{"compound": "Pb₂SbAsO₄I₂", "space_group": "Amm2", "method": "rSCAN", "remark": "doubtful: the cell and its end members may not have kept one structure", "mixing enthalpy with respect to Cmcm PbSbO₂I and Cmcm PbAsO₂I [meV atom⁻¹]": 5.716}